Simulation summary

Crystal & Symmetry & Functional & E_form [eV/atom] & experiment \\
\hline
triclinic CsIn2NbSe6 & P1, triclinic & HSEsol & -0.81 & - \\
tetragonal Tl2Fe2O5 & P4/mmm, tetragonal & r2SCAN+U & -1.23 & - \\
triclinic Sr2(HSO4)2(SO4) & P-1, triclinic & r2SCAN+rVV10 & -1.99 & - \\
triclinic Pb2PdCl6 & P-1, triclinic & r2SCAN+rVV10 & -1.17 & - \\
LiVCl2F4 & I4/mmm & r2SCAN+rVV10 & -2.51 & - \\
MnSn & P63/mmc & r2SCAN & 0.01 & - \\
monoclinic Pb2CuF6 & P21, monoclinic & r2SCAN & -2.30 & - \\
rhombohedral RbBaF3 & R-3, rhombohedral & r2SCAN & -3.57 & - \\
trigonal TlBiO2 & P31, trigonal & r2SCAN & -0.92 & - \\
Lu2BeB2O7 & P-421m & HSE06 & -3.15 & - \\
orthorhombic K5LiO2I2 & Pbam, orthorhombic & PBE & -1.33 & - \\
1T-ZrSe2 & - & r2SCAN+D4 & -1.58 & - \\
orthorhombic LiAlSi2O6 & C222, orthorhombic & r2SCAN+D4 & -3.05 & LiAlSi2O6 (α-spodumene, C2/c): formation enthalpy = -729.2 kcal/mol (298 K) \\
BF3 & P212121 & r2SCAN+D4 & -3.00 & - \\
Li2PdGe & F-43m & PBE & -0.55 & - \\
triclinic B4O5F2 & P1, triclinic & r2SCAN+rVV10 & -2.66 & - \\